DFT results

According to r2SCAN+rVV10, SiMe4 adsorbed on fluorinated monoclinic HfO2(-111), with 18.3 F per nm² (coverage 0.76 per nm², intact) (remark: the surface is metastable, as it has a lower form; a bond of the surface opens) has a net Bader charge of the adsorbate of 0.06 e and a vacuum energy level shift on adsorption of -0.15 eV. At the HSE06 on r2SCAN+rVV10 geometries level, the 180° domain boundary on (10-10) in wurtzite Al$_{0.083}$In$_{0.917}$N (zigzag inversion domain boundary (IDB*), single random configuration of 216 sites) (remark: not checked against measurements) shows a domain wall formation energy (DWE) of 216 mJ/m² and a mean energy barrier for one-step propagation of a planar domain wall of 415 mJ/m². At the PBE0-D3(BJ)//ωB97X-D3(BJ) level, gaseous Hf(NEtMe)3 (name: tris(ethylmethylamido)hafnium) (remark: not checked against measurements) shows a vertical ionization energy of 5.31 eV and an adiabatic ionization potential with rearrangement of the cation of 4.81 eV. According to PBEsol ΔSCF on r2SCAN geometries, a pair made of a substitutional Si dopant and a substitutional As dopant in germanium (at the measured lattice, charge +1, atom: As with 1 Si at 2.43 Å and 3 Ge at 2.50 Å, part of the defect) (remark: such values missed their lab check; one k-point can split like atoms by about 0.3 eV; less sure, as charge may have moved towards the hole) has an As 3d core-level binding energy shift relative to substitutional As on the Ge site in charge state +1 of 0.04 eV.